DFT results

Formula	Case	Theory	Length of the new Sn-Ge bond in the product [Å]	Length of the new Cl-Ge bond in the product [Å]
clean Ge(111)-2×2 with adatoms	reaction SnCl4(g) → SnCl3* + Cl* (dissociative adsorption; SnCl3 goes to the Ge rest atom and Cl to the Ge adatom) at an adatom and the nearest rest atom (bare Ge and bare Ge), 1.66 nm² cell	r2SCAN+rVV10	2.61	2.18